According to PBEsol, orthorhombic Ru₅Nb (Cmmm, No. 65) has a N(E) within ~0.2 eV of E_F of 1.028 states/eV per atom, a Hill shear modulus of 144.9 GPa, a Hill-averaged Young's modulus of 374.9 GPa, a Poisson's ratio ν_H in the Hill approximation of 0.294, a longitudinal sound speed in the polycrystalline material of 6.489 km s⁻¹ and a transverse acoustic velocity v_T in polycrystalline form of 3.506 km s⁻¹.
According to WC, WMoC2 (Amm2) has a N(E) within ~0.2 eV of E_F of 0.191 states/eV per atom.
According to r2SCAN, HgSnBiP (I212121) (remark: doubtful: the average over energy may be far from the value at the Fermi level itself, and can even change the other way) has a N(E) within ~0.2 eV of E_F of 0.120 states/eV per atom.
At the PBEsol level, Sn7Sb (I-42m) shows a N(E) within ~0.2 eV of E_F of 0.514 states/eV per atom.
At the LDA level, L12 GaFe₃ (+2% (001) biaxial strain) shows a N(E) within ~0.2 eV of E_F of 0.640 states/eV per atom, an average band velocity magnitude at E_F of 2.637 10⁵ m/s, a spin polarisation of the electronic states near the Fermi level of -1.53 %, a largest atomic spin magnetic moment of 2.306 Bohr magnetons, an elastic strain energy of 2.576 meV atom⁻¹ and an average in-plane normal stress (+ tensile, − compressive) of 1.445 GPa. Measurements on unstrained GaFe3 (Fm-3m) find an ordered moment of 2.18 μB (for Fe, 298 K, site D).
At the PBEsol+SOC level, cubic SnIn (Pm3̄m, No. 221) shows a N(E) within ~0.2 eV of E_F of 0.546 states/eV per atom and an average band velocity magnitude at E_F of 12.35 10⁵ m/s.
According to PBEsol+SOC, tetragonal MnCrCaP₂ (I4̄m2, No. 119) (-3% (100) biaxial strain) has a N(E) within ~0.2 eV of E_F of 0.568 states/eV per atom, a largest atomic spin magnetic moment of 1.604 Bohr magnetons and a maximum absolute site-resolved orbital moment m_orb of 0.022 Bohr magnetons.
According to LDA, Ge6SiC (R3m) (-1% uniaxial strain along [0001]) has a N(E) within ~0.2 eV of E_F of 0.062 states/eV per atom, an elastic strain energy of 1.166 meV atom⁻¹ and a uniaxial tensile stress (negative in compression) of -1.985 GPa.
According to optB88-vdW, tetragonal Cu₅Co (P4/mmm, No. 123) has a N(E) within ~0.2 eV of E_F of 0.575 states/eV per atom, a spin polarisation of the electronic states near the Fermi level of -47.74 % and a largest atomic spin magnetic moment of 1.570 Bohr magnetons.
According to r2SCAN, PdPt (R-3m) has a N(E) within ~0.2 eV of E_F of 1.852 states/eV per atom and an average band velocity magnitude at E_F of 3.394 10⁵ m/s.
According to r2SCAN, hexagonal GaCuTi₄C₂ (P6̄m2, No. 187) has a N(E) within ~0.2 eV of E_F of 0.670 states/eV per atom.
At the LDA (VWN) level, cubic AlGaRu₂ (Fm3̄m, No. 225) shows a N(E) within ~0.2 eV of E_F of 0.833 states/eV per atom and an average band velocity magnitude at E_F of 5.032 10⁵ m/s.
At the r2SCAN-L level, monoclinic In₂CuPdAu₂ (C2, No. 5) shows a N(E) within ~0.2 eV of E_F of 0.414 states/eV per atom.
At the SCAN+rVV10 level, tetragonal WNbVC₃ (I4mm, No. 107) (+1.5% axial strain in the [100] direction) shows a N(E) within ~0.2 eV of E_F of 0.455 states/eV per atom.
At the PBEsol level, BaCdCu (P-6m2) shows a N(E) within ~0.2 eV of E_F of 0.650 states/eV per atom, an average band velocity magnitude at E_F of 5.492 10⁵ m/s, a Hill shear modulus of 9.86 GPa, a Hill-averaged Young's modulus of 27.09 GPa, a single-crystal elastic constant C11 of 57.23 GPa and a single-crystal elastic constant C12 of 43.81 GPa.
According to LAK, Si2CGe (R3m) has a N(E) within ~0.2 eV of E_F of 0.121 states/eV per atom.
At the rSCAN level, Ta3W2Nb (P4/mmm) shows a N(E) within ~0.2 eV of E_F of 0.940 states/eV per atom.
According to HSE06+D3(BJ), tetragonal VCu₂S₄ (P4̄2m, No. 111) (+0.8% (001) biaxial strain) has a N(E) within ~0.2 eV of E_F of 0.583 states/eV per atom, an elastic strain energy of 0.779 meV atom⁻¹ and an average in-plane normal stress (+ tensile, − compressive) of 0.859 GPa.
According to vdW-DF2, TaNb2W3 (P4/mmm) has a N(E) within ~0.2 eV of E_F of 0.800 states/eV per atom.
At the r2SCAN level, tetragonal AlNiRh₂ (P4/mmm, No. 123) shows a N(E) within ~0.2 eV of E_F of 0.911 states/eV per atom and an average band velocity magnitude at E_F of 2.840 10⁵ m/s.
At the HSE06 level, hexagonal MoB₄ (P6₃/mmc, No. 194) shows a N(E) within ~0.2 eV of E_F of 0.107 states/eV per atom.
At the optB88-vdW level, cubic AlLa₃O (Pm3̄m, No. 221) shows a N(E) within ~0.2 eV of E_F of 0.663 states/eV per atom.
According to optB86b-vdW, tetragonal AlCuPt₂ (P4/mmm, No. 123) has a N(E) within ~0.2 eV of E_F of 0.193 states/eV per atom and an average band velocity magnitude at E_F of 5.991 10⁵ m/s.
At the WC level, cubic Cu₄PdSb (F4̄3m, No. 216) shows a N(E) within ~0.2 eV of E_F of 0.399 states/eV per atom.
According to LDA (VWN)+SOC, hexagonal close-packed Ru (-2% axial strain in the [11̄00] direction) has a N(E) within ~0.2 eV of E_F of 0.798 states/eV per atom and an average band velocity magnitude at E_F of 6.555 10⁵ m/s.
According to LDA, trigonal Hf₃S₂Se₃Te (P3m1, No. 156) (-2.4% (0001) biaxial strain) has a N(E) within ~0.2 eV of E_F of 0.176 states/eV per atom, an elastic strain energy of 12.64 meV atom⁻¹ and an average in-plane normal stress (+ tensile, − compressive) of -3.951 GPa.
According to HSE06, tetragonal Pd₂PtSc (P4/mmm, No. 123) (at p = 5 GPa) has a N(E) within ~0.2 eV of E_F of 0.443 states/eV per atom and an average band velocity magnitude at E_F of 5.403 10⁵ m/s.
According to M06-SX, Al2NP (P-4m2) (remark: doubtful: the average over energy may be far from the value at the Fermi level itself, and can even change the other way) has a N(E) within ~0.2 eV of E_F of 0.038 states/eV per atom.
According to WC, tetragonal MgLa₂Ca (P4/mmm, No. 123) (using the CaLa₂Zn cell parameters) has a N(E) within ~0.2 eV of E_F of 1.011 states/eV per atom and an average band velocity magnitude at E_F of 2.713 10⁵ m/s.
At the LDA level, monoclinic Al₄NPSb₂ (Pm, No. 6) shows a N(E) within ~0.2 eV of E_F of 0.136 states/eV per atom.
At the optB88-vdW+SOC level, tetragonal Ru₂MnTa (P4/mmm, No. 123) shows a N(E) within ~0.2 eV of E_F of 0.545 states/eV per atom, a largest atomic spin magnetic moment of 3.303 Bohr magnetons and a maximum absolute site-resolved orbital moment m_orb of 0.036 Bohr magnetons.
According to TPSS, white tin (Sn) has a N(E) within ~0.2 eV of E_F of 0.472 states/eV per atom and an average band velocity magnitude at E_F of 12.77 10⁵ m/s.